{"compound": "Zn2SSe", "space_group": "P3m1", "system": "-1.5% (0001) biaxial strain", "method": "DFT-PBEsol", "strain perpendicular to the (0001) plane [%]": 0.951}
{"compound": "omega-phase Ti", "system": "-0.5% (0001) biaxial strain", "method": "DFT-PBEsol", "strain perpendicular to the (0001) plane [%]": 0.228}
{"compound": "α-GeTe", "system": "-2.4% (0001) biaxial strain", "method": "DFT-r2SCAN", "strain perpendicular to the (0001) plane [%]": 3.250}
{"compound": "BN", "space_group": "P-6m2", "system": "+1.5% (0001) biaxial strain", "method": "rev-vdW-DF2", "strain perpendicular to the (0001) plane [%]": 0.032}
{"compound": "4H-Ag", "space_group": "P63/mmc", "system": "-3% (0001) biaxial strain", "method": "DFT-PBEsol", "strain perpendicular to the (0001) plane [%]": 2.288}
{"compound": "wurtzite InN", "space_group": "P63mc", "system": "-0.8% (0001) biaxial strain", "method": "DFT-PBEsol", "strain perpendicular to the (0001) plane [%]": 0.635}
{"compound": "CaCN2", "space_group": "R-3m", "system": "+0.8% (0001) biaxial strain", "method": "DFT-r2SCAN", "strain perpendicular to the (0001) plane [%]": -0.417}
{"compound": "layered LiRhO2", "system": "-2% (0001) biaxial strain", "method": "DFT-PBEsol", "strain perpendicular to the (0001) plane [%]": 1.942}
{"compound": "O3-NaScO2", "system": "-1% (0001) biaxial strain", "method": "DFT-PBEsol", "strain perpendicular to the (0001) plane [%]": 0.463}
{"compound": "GaBP2", "space_group": "P3m1", "system": "-1% (0001) biaxial strain", "method": "DFT-PBEsol", "strain perpendicular to the (0001) plane [%]": 0.276}
{"compound": "HfSiC2", "space_group": "P3m1", "system": "+1.6% (0001) biaxial strain", "method": "DFT-PBEsol", "strain perpendicular to the (0001) plane [%]": -1.870}
{"compound": "ScAlN2", "space_group": "R-3m", "system": "+1.6% (0001) biaxial strain", "method": "DFT-PBEsol", "strain perpendicular to the (0001) plane [%]": -0.595}